Simulation summary

amorphous SiO2 film surface with an areal OH density of 4.1/nm², MoO2Cl2 adsorbed on a full inhibitor layer of HCOOH (bound by HCOOH + OH* → CHO2* + H2O; 4.1 per nm²), 1.45 nm² periodic slab model | transition-state theory on rev-vdW-DF2//r2SCAN+rVV10 (remark: not checked against measurements; one patch of a glass that a learned potential made; the slab has a lower form; with estimated vibrations) | activation energy for molecular desorption from the Arrhenius equation at 400 °C: 0.60 eV | log10 of the molecular desorption rate constant in s⁻¹ at 250 °C: 10.6 | log10 of the molecular desorption rate constant in s⁻¹ at 400 °C: 11.9 | log10 of the molecular desorption rate constant in s⁻¹ at 550 °C: 12.7
amorphous Si3N4 with 4.3 NH2 and 4.3 NH per nm², MoO2Cl2 adsorbed on a full inhibitor layer of 1,2-ethanedithiol (bound by ethanedithiol + NH2* → C2H5S2* + NH3; 3.4 per nm²), 1.16 nm² cell | transition-state theory on HSE06-D3(BJ)//r2SCAN+rVV10 (remark: not checked against measurements; one patch of a glass that a learned potential made; the reference layer relaxed to a lower form; the slab has a lower form; with estimated vibrations) | activation energy for molecular desorption from the Arrhenius equation at 400 °C: 0.68 eV | log10 of the molecular desorption rate constant in s⁻¹ at 250 °C: 11.2 | log10 of the molecular desorption rate constant in s⁻¹ at 400 °C: 12.7